Calculated properties

Calculations on the (100) InKTe2 surface in No. 140 (top layer Te, then KIn) with r2SCAN+rVV10 yield an outer atoms move out from slab middle (Te) of 0.05 Å.
With r2SCAN with HSE06 band edges, we obtain for a F-for-O substitution in zircon lutetium vanadate (Δμ at the growth limit of lowest defect ΔHf) (remark: further charges may be stable) a formation energy with Fermi level at valence band top (charge +1) of -2.26 eV and a formation energy with Fermi level at valence band top (charge 0) of 1.21 eV.
Calculations on an Al-for-Mg substitution in double perovskite calcium magnesium tungstate with r2SCAN with HSE06 band edges (remark: further charges may be stable) yield a zero phonon line (hole capture at charge 0) of 4.02 eV, a relaxation energy (hole capture at charge 0) of 0.93 eV, a mean phonon energy (hole capture at charge 0) of 82 meV, a lower bound on the Huang Rhys factor (hole capture at charge 0) of 11.3, a classical barrier to nonradiative capture (hole capture at charge 0) of 2.58 eV and an emission peak if radiative (hole capture at charge 0) of 3.09 eV.
Calculations on TaAs2 in C2/m with DFT (r2SCAN) yield a states at Fermi level with spin-orbit coupling of 0.07 per eV per atom.
With DFT (r2SCAN), we obtain for a neutral Sr monovacancy in Sn2Ni4Sr in No. 140 (Sr-rich conditions) a defect formation energy of 2.7 eV.
With DFT (r2SCAN), we obtain for a dilute Si impurity in Ni3MgB2 in No. 181 (remark: it replaces B; with a chemical potential of -0.82 eV for the replaced atom) a heat of solution from its element of -0.23 eV.
Calculations on the (110) AuLaSe2 surface in No. 57 (top layer Se, then La) with r2SCAN+rVV10 yield a calculated gap at face of 1.35 eV.
Calculations on a Se-on-Cd antisite defect in ordered Cd0.8Zn0.2Se in No. 160 (at (0, 0, 0.4), Wyckoff 3a) with hybrid DFT (HSE06) (remark: further charges may be stable) yield a transition level above valence band (+2/+1) of 0.16 eV, a transition level below conduction band (+2/+1) of 1.41 eV, a transition level above valence band (+1/0) of 0.43 eV, a transition level below conduction band (+1/0) of 1.13 eV, a transition level above valence band (0/-2) of 1.49 eV and a transition level below conduction band (0/-2) of 0.07 eV.
With DFT (r2SCAN), we obtain for the (311) Y2CaO4 surface in No. 227 (top layer half a plane of Y, then 3 O) a surface energy of 1.4 J/m².
Calculations on a Sm-for-Mg substitution in olivine-type Mg2SiS4 (direct coordinates 0.23 0.25 0.49, Wyckoff symbol 4c) with r2SCAN with HSE06 band edges (remark: 4f levels left out) yield a transition level above valence band (+1/0) of 3.11 eV and a transition level below conduction band (+1/0) of 0.92 eV.
Calculations on the (010) surface of NaCaMn2(HPO4)2(PO4) in C2/c (ending in Na over half a plane of H4O4 and 2 O) with r2SCAN+U yield an empty surface states below conduction bottom of 0.36 eV and a tensile surface stress averaged over directions of 1.3 N/m.
With r2SCAN with HSE06 band edges, we obtain for a Se monovacancy in CuYSe2 in No. 10 (2n position, fractional coordinates 0.26, 0.5, 0.17) a transition level above valence band (+2/0) of 0.79 eV and a transition level below conduction band (+2/0) of 0.82 eV.